Simulation summary

formula, symmetry, case, method, remark, result
Pt₂Co₃Fe₃, "Fmmm, orthorhombic", -, r2SCAN, doubtful: it relaxed to a cell whose proportions differ from the given one's by over 8%, volume 12.7 Å3/atom
double perovskite YNaCs₂Cl₆, -, "Cl-site S, 1 out of 24", HISS, "doubtful: the run may have ended in a false, metastable or unconverged electronic or spin state", calculated largest energy gap near the Fermi level 4.747 eV; calculated energy separation between the highest filled and lowest empty states 0.000 eV
Al₄GaP₂As₃, "R3m, rhombohedral", -, LDA, -, volume 21.3 Å3/atom
AlFeO₄, "I4₁md, tetragonal", "(110) facet, 8.7 Å thick film", HSE06, not the ground state, E_vac − E_VBM 8.62 eV
WSe₆ICl₆, "P1̄, triclinic", "neutral vacant Se site (site 3 of 3), 28-atom cell, μ_i = μ_i(pure element)", PET-OMat-S (machine-learned potential), doubtful: it includes the strain energy of another functional's geometry, E_form 0.15 eV
Pt2Ni3B2, C2/m, -, r2SCAN, -, volume 10.5 Å3/atom
ZnPbTi4N2, P-6m2, "neutral N vacancy, 32-atom cell", BEEF-vdW, -, average DOS within approximately ±0.4 eV of the Fermi level 0.670 states/eV per atom
GaCoCr₄S₈, "F4̄3m, cubic", -, PBEsol, "doubtful: the moment doesn't fit the electron count, so bands are partly filled on this k-mesh", maximum spin magnetic moment on a single atom 2.639 μ_B
In₃YLa₂Te₆, "C2/m, monoclinic", "neutral Te-on-In antisite (site 1 of 2), 36-atom cell, μ_i = μ_i(pure element)", r2SCAN, -, E_form 1.14 eV
ZnMgO₂, "P2/m, monoclinic", "neutral F interstitial, 32-atom supercell", r2SCAN, doubtful, total spin moment m_s of the cell 0.500 μ_B; maximum spin magnetic moment on a single atom 0.223 μ_B
Ga₅AlIn₂Sb₂As₆, "Fmm2, orthorhombic", -, mBEEF, -, enthalpy of formation -0.33 eV/atom
Ni₅Co₅Y₂, "Pmmm, orthorhombic", "Co-site Pt (next to 3 Co and 5 Ni), 1 out of 10", HSE06, "doubtful: the cells may be in different spin or electronic states, so their differences needn't come from the stated change", average DOS within approximately ±0.4 eV of the Fermi level 0.333 states/eV per atom; near-E_F spin polarization -21.26 %; total spin moment m_s of the cell 21.05 μ_B; maximum spin magnetic moment on a single atom 2.188 μ_B
Nb₅Ta₄Hf, "P4/mmm, tetragonal", -, vdW-DF3-opt1, doubtful: it includes the strain energy of another functional's geometry, enthalpy of formation 0.03 eV/atom
Zr4Zn2In5, P2/m, -, r2SCAN, -, enthalpy of formation -0.40 eV/atom
AgCaSr, "I4mm, tetragonal", -, optPBE-vdW, without LO-TO splitting, top zone-centre optical mode 151 cm^-1
Si₅Ge₂Sn₃, "Imm2, orthorhombic", "Ge-site P (next to 4 Sn), 1 out of 6", HSE06, -, calculated largest energy gap near the Fermi level 0.593 eV; calculated energy separation between the highest filled and lowest empty states 0.000 eV